bixbyite In2O3 (space group Ia-3), vacancy–W defect pair (v_In–W_In), charge +1, spin 1/2, on the In site with 6 O at a mean 2.18 Å and the In site with 6 O at a mean 2.19 Å, about C1 symmetry, nucleus: In with 6 O at 2.11 to 2.22 Å, 2.16 Å from the atom with the most spin; PBEsol on HSE06 geometries (remark: this charge is never the stable one); ¹¹⁵In nuclear quadrupole coupling constant: -101 MHz; site spin magnetisation (Voronoi-cell integration): -0.005 electrons